r²SCAN run on LaBiO4(010) surface (space group P2/c) finished: γ_surf = 0.83 J m⁻²
r²SCAN run on Ba2PdAl2Si3S12(110) surface (space group I4/mcm) finished: γ_surf = 0.32 J m⁻²